crystal & space group & functional & photon-energy span of the hyperbolic band [eV] & metric chroma (C*) & CIE 1976 lightness (L*) & CIELAB red–green component & b* value & minimum principal-axis plasma energy ħω_p,min [eV] \\
\hline
Ta3N2 & P63/mmc & r2SCAN+rVV10 & 0.33 & 6 & 75 & 3 & 6 & 1.14 \\